DFT results

## NH$_2$/NH-terminated β-Si$_3$N$_4$(10$\bar{1}$0) with 4.5 NH$_2$ nm⁻² and 4.5 NH nm⁻², N atom (in C6H18HfN3; bonded to 2 C and Hf; one of 3 alike) of the adsorbed product of the step N-H* + Hf(NMe2)4 → N-Hf(NMe2)3* + HNMe2, adsorption density 0.76 nm⁻²
r²SCAN ΔSCF on r²SCAN+rVV10 geometries results
remark: not checked against measurements; the product may have lower forms
N 1s core-electron binding energy shift (ΔCEBE) relative to N coordinated by 2 C and one Hf in the free TDMAH molecule: -1.41 eV
nitrogen 1s chemical shift (initial-state part, relative to nitrogen bonded to 2 C and Hf in TDMAH vapour): -0.53 eV
core-hole screening contribution to the N 1s core-level shift with respect to N bound to 2 C and Hf in gas-phase TDMAH: -0.88 eV